Computed values

triclinic C7H7ClO4 in P-1, triclinic (1 GPa) was studied in PET-MAD-S 1.6+D3(BJ) (machine-learned potential) (remark: without LO-TO splitting), where its highest-frequency Γ mode without LO–TO splitting equals 3591 1/cm. Ti2NiLi5 in I4/mmm was studied in HSE06 (remark: without LO-TO splitting), where its highest-frequency Γ mode without LO–TO splitting equals 443 1/cm. kesterite-type MgCu2SnSe4 was studied in PET-OMAD-S (machine-learned potential) (remark: without LO-TO splitting), where its highest-frequency Γ mode without LO–TO splitting equals 279 1/cm. Within HSE06, tetragonal Mg2Pt2ZnIn in P-4m2, tetragonal (remark: without LO-TO splitting) is found to have a highest-frequency Γ mode without LO–TO splitting of 274 1/cm. Within PBEsol, Co4PtPd2Ni3 in P4mm (remark: without LO-TO splitting) is found to have a highest-frequency Γ mode without LO–TO splitting of 263 1/cm. hexagonal Au2In in P63/mmc, hexagonal was studied in SevenNet-l3i5 (machine-learned potential) (remark: without LO-TO splitting), where its highest-frequency Γ mode without LO–TO splitting equals 134 1/cm. hexagonal NbRuGe in P-6m2, hexagonal was studied in PET-OMAD-S (machine-learned potential) (remark: without LO-TO splitting), where its highest-frequency Γ mode without LO–TO splitting equals 265 1/cm. monoclinic Mo4PtNi in P2/m, monoclinic was studied in MACE-MPA-0 (machine-learned potential) (remark: without LO-TO splitting), where its highest-frequency Γ mode without LO–TO splitting equals 201 1/cm. Ti5IrGa2 in I4/mmm was studied in HSE06 (remark: without LO-TO splitting), where its highest-frequency Γ mode without LO–TO splitting equals 296 1/cm. tetragonal CSi7 in I-42m, tetragonal was studied in GFN1-xTB (tight binding) (remark: without LO-TO splitting), where its highest-frequency Γ mode without LO–TO splitting equals 523 1/cm. Within r²SCAN, orthorhombic MnFe2 in Cmcm, orthorhombic (remark: without LO-TO splitting) is found to have a highest-frequency Γ mode without LO–TO splitting of 321 1/cm. tetragonal ordered Sr0.25Ca0.75Mg in P4/mmm, tetragonal was studied in r²SCAN (remark: without LO-TO splitting), where its highest-frequency Γ mode without LO–TO splitting equals 201 1/cm. Within PET-MAD-S 1.6 (machine-learned potential), trigonal Cd2Mg6S5Te3 in P3m1, trigonal (remark: without LO-TO splitting) is found to have a highest-frequency Γ mode without LO–TO splitting of 384 1/cm. tetragonal PdCu2Si in P4/mmm, tetragonal was studied in PET-OMat-S (machine-learned potential) (remark: without LO-TO splitting), where its highest-frequency Γ mode without LO–TO splitting equals 232 1/cm. HfTi2N2 in Immm was studied in PET-OMAD-S (machine-learned potential) (remark: without LO-TO splitting), where its highest-frequency Γ mode without LO–TO splitting equals 612 1/cm. RbCaRhF6 in F-43m was studied in LDA (remark: without LO-TO splitting), where its highest-frequency Γ mode without LO–TO splitting equals 593 1/cm. Within SevenNet-l3i5 (machine-learned potential), tetragonal VCrPt6 in P4/mmm, tetragonal (remark: without LO-TO splitting) is found to have a highest-frequency Γ mode without LO–TO splitting of 248 1/cm. tetragonal Sn2ZrO4 in P42/mbc, tetragonal was studied in MACE-MPA-0 (machine-learned potential) (remark: without LO-TO splitting), where its highest-frequency Γ mode without LO–TO splitting equals 573 1/cm. Within r²SCAN, cubic LaIn3 in Pm-3m, cubic (remark: without LO-TO splitting) is found to have a highest-frequency Γ mode without LO–TO splitting of 142 1/cm. trigonal Ni2Mn in P-3m1, trigonal was studied in PBEsol (remark: not the ground state; without LO-TO splitting), where its highest-frequency Γ mode without LO–TO splitting equals 274 1/cm. trigonal RuTi2O6 in P312, trigonal was studied in SevenNet-l3i5 (machine-learned potential) (remark: without LO-TO splitting), where its highest-frequency Γ mode without LO–TO splitting equals 688 1/cm. trigonal Sb2Ga2SSe5 in P-3m1, trigonal was studied in BEEF-vdW (remark: without LO-TO splitting), where its highest-frequency Γ mode without LO–TO splitting equals 239 1/cm. Within PET-OMat-S (machine-learned potential), tetragonal Au5CoNi2 in I4/mmm, tetragonal (remark: without LO-TO splitting) is found to have a highest-frequency Γ mode without LO–TO splitting of 201 1/cm. monoclinic Ba2TlNbO6 in C2/m, monoclinic was studied in MACE-MPA-0 (machine-learned potential) (remark: without LO-TO splitting), where its highest-frequency Γ mode without LO–TO splitting equals 688 1/cm.